{"formula": "cadmium selenide (CdSe)", "sg": "Fm-3m", "case": "+1.8% shear strain between [110] and [001]", "experiment": "unstrained CdSe (P63mc): band gap 1.74 eV (300 K)", "xc": "HSEsol", "remark": "doubtful", "theoretical electronic band gap [eV]": 0.20}
{"formula": "Mg2ZnSe2Te", "sg": "I-4m2", "case": "+3.38% shear strain between [100] and [001]", "xc": "evGW@r²SCAN", "theoretical electronic band gap [eV]": 3.41}
{"formula": "C2N2Se3", "sg": "Pnma", "xc": "DD-r²SCANH", "theoretical electronic band gap [eV]": 3.84}
{"formula": "ordered Ta1.5Nb0.5O5", "sg": "P1", "case": "+3% uniaxial strain along [100]", "xc": "HSE06", "theoretical electronic band gap [eV]": 4.49}